Simulation summary

compound  system  method  remark  result
amorphous phase of In-Ga-Zn-O with 1:2:1 cation stoichiometry  Ga atom (bonded to 4 O; to 5 O without the defect; 3.72 Å from the defect) at interstitial H (charge +1; as a hydroxyl; nearest metals Zn at 2.5 Å, Zn at 2.5 Å, Zn at 2.5 Å, Ga at 3.2 Å and Ga at 3.2 Å)  LAK on r2SCAN geometries  such values missed their lab check; a learned potential made the glass  quadrupole interaction constant C_Q of the ⁷¹Ga nucleus 26.0 MHz
amorphous phase of In-Ga-Zn-O with 3:1:2 cation stoichiometry  Ga atom (bonded to 4 O; 3.07 Å from the defect) at an O vacancy holding one H (charge +1; as H on metal; the missing O was bonded to 2 In and 2 Zn; nearest metals Zn at 1.9 Å, In at 2.1 Å, In at 2.9 Å, Zn at 3.1 Å and Ga at 3.1 Å)  HSE06 on r2SCAN geometries  such values missed their lab check; a learned potential made the glass  quadrupole interaction constant C_Q of the ⁷¹Ga nucleus 16.2 MHz
amorphous phase of In-Ga-Zn-O with 2:1:3 cation stoichiometry  Ga atom (bonded to 4 O at 1.79 to 1.93 Å), defect-free, quenched sample 2  HSE06 on r2SCAN geometries  such values missed their lab check; a learned potential made the glass  quadrupole interaction constant C_Q of the ⁷¹Ga nucleus 19.1 MHz
a-InGaZnO<sub>4</sub> at a low density of 5.53 g/cm³  Ga atom (bonded to 4 O at 1.82 to 1.93 Å), defect-free, quenched sample 8  r2SCAN with semicore states  such values missed their lab check; a learned potential made the glass; the sign means little, as η is near 1  quadrupole interaction constant C_Q of the ⁷¹Ga nucleus 24.5 MHz
non-crystalline In-Ga oxide of metal composition In:Ga = 1:2  Ga atom (bonded to 5 O; 3.75 Å from the defect) at interstitial H (charge -1; as H on metal; nearest metals In at 1.9 Å, In at 1.9 Å, Ga at 2.7 Å, Ga at 2.8 Å and Ga at 3.3 Å)  LAK on r2SCAN geometries  such values missed their lab check; a learned potential made the glass; usually not the lowest form at this charge  quadrupole interaction constant C_Q of the ⁷¹Ga nucleus 23.4 MHz
amorphous In-Ga-Zn oxide (In:Ga:Zn = 1:3:2)  Ga atom (bonded to 4 O; 3.67 Å from the defect) at an O vacancy holding one H (charge -1; as H on metal; the missing O was bonded to 3 Ga; nearest metals Ga at 1.4 Å, In at 2.1 Å, Zn at 2.4 Å, Ga at 3.3 Å and Ga at 3.4 Å)  HSE06 on r2SCAN geometries  such values missed their lab check; a learned potential made the glass; metals trap two of the electrons, and in HSE06 such forms are almost never as stable as charge +1  quadrupole interaction constant C_Q of the ⁷¹Ga nucleus -18.3 MHz
amorphous phase of In-Ga-Zn-O with 4:2:3 cation stoichiometry  Ga atom (bonded to 4 O; 3.82 Å from the defect) at interstitial H (charge -1; as H on metal; nearest metals In at 1.9 Å, In at 1.9 Å, Ga at 2.8 Å, Ga at 2.9 Å and In at 3.2 Å)  HSE06 on r2SCAN geometries  such values missed their lab check; a learned potential made the glass; usually not the lowest form at this charge  quadrupole interaction constant C_Q of the ⁷¹Ga nucleus -13.3 MHz
non-crystalline Ga-Zn oxide of metal composition Ga:Zn = 2:1  Ga atom (bonded to 4 O; 3.27 Å from the defect) at interstitial H (charge -1; as H on metal; nearest metals Ga at 1.6 Å, Zn at 1.8 Å, Ga at 2.9 Å, Ga at 3.2 Å and Zn at 3.2 Å)  HSE06 on r2SCAN geometries  such values missed their lab check; a learned potential made the glass; usually not the lowest form at this charge; includes a lasting rearrangement of the glass  quadrupole interaction constant C_Q of the ⁷¹Ga nucleus 18.7 MHz
amorphous phase of In-Ga-Zn-O with 2:2:1 cation stoichiometry  Ga atom (bonded to 4 O and 1 H; to 4 O without the defect; 1.91 Å from the defect) at interstitial H (charge -1; as H on metal; nearest metals In at 1.8 Å, Ga at 1.9 Å, Zn at 3.3 Å, In at 3.4 Å and In at 3.4 Å)  HSE06 on r2SCAN geometries  such values missed their lab check; a learned potential made the glass; usually not the lowest form at this charge; includes a lasting rearrangement of the glass  quadrupole interaction constant C_Q of the ⁷¹Ga nucleus 21.0 MHz
a-Ga<sub>2</sub>O<sub>3</sub>  Ga atom (bonded to 4 O; 3.52 Å from the defect) at an O vacancy holding one H (charge +1; as H on metal; the missing O was bonded to 3 Ga; nearest metals Ga at 1.8 Å, Ga at 2.0 Å, Ga at 2.9 Å, Ga at 3.0 Å and Ga at 3.4 Å)  r²SCAN  such values missed their lab check; a learned potential made the glass  quadrupole interaction constant C_Q of the ⁷¹Ga nucleus -12.8 MHz; η (EFG) 0.79
amorphous phase of In-Ga-Zn-O with 1:3:6 cation stoichiometry  Ga atom (bonded to 4 O; 3.27 Å from the defect) at an O vacancy holding one H (charge +1; as H on metal; the missing O was bonded to 1 Ga and 2 Zn; nearest metals Ga at 1.8 Å, Zn at 1.9 Å, Zn at 2.3 Å, Zn at 2.6 Å and Ga at 3.3 Å)  LAK on r2SCAN geometries  such values missed their lab check; a learned potential made the glass  quadrupole interaction constant C_Q of the ⁷¹Ga nucleus 25.4 MHz
amorphous phase of In-Ga-Zn-O with 2:3:1 cation stoichiometry  Ga atom (bonded to 4 O; 1.72 Å from the defect) at an O vacancy (charge +2; the missing O was bonded to 2 In, 1 Ga and 1 Zn; nearest metals Ga at 1.7 Å, Zn at 2.1 Å, In at 2.4 Å, In at 2.5 Å and In at 3.5 Å)  LAK on r2SCAN geometries  such values missed their lab check; a learned potential made the glass; includes a lasting rearrangement of the glass  quadrupole interaction constant C_Q of the ⁷¹Ga nucleus 16.0 MHz
amorphous phase of In-Ga-Zn-O with 5:1:6 cation stoichiometry  Ga atom (bonded to 4 O at 1.79 to 1.89 Å), defect-free, quenched sample 3  r2SCAN with semicore states  such values missed their lab check; a learned potential made the glass  quadrupole interaction constant C_Q of the ⁷¹Ga nucleus 34.4 MHz
amorphous phase of In-Ga-Zn-O with 1:1:2 cation stoichiometry  Ga atom (bonded to 4 O at 1.84 to 1.89 Å), defect-free, quenched sample 5  LAK on r2SCAN geometries  such values missed their lab check; a learned potential made the glass  quadrupole interaction constant C_Q of the ⁷¹Ga nucleus -8.7 MHz
amorphous phase of In-Ga-Zn-O with 2:1:1 cation stoichiometry  Ga atom (bonded to 4 O at 1.82 to 1.87 Å), defect-free, quenched sample 4  r²SCAN  such values missed their lab check; a learned potential made the glass  quadrupole interaction constant C_Q of the ⁷¹Ga nucleus 9.6 MHz; η (EFG) 0.35
non-crystalline In-Ga oxide of metal composition In:Ga = 1:5  Ga atom (bonded to 4 O; 3.47 Å from the defect) at an O vacancy (charge 0; the missing O was bonded to 3 Ga; nearest metals Ga at 1.5 Å, Ga at 1.6 Å, Ga at 2.2 Å, Ga at 3.5 Å and Ga at 3.9 Å)  HSE06 on r2SCAN geometries  such values missed their lab check; a learned potential made the glass; the sign means little, as η is near 1  quadrupole interaction constant C_Q of the ⁷¹Ga nucleus -20.4 MHz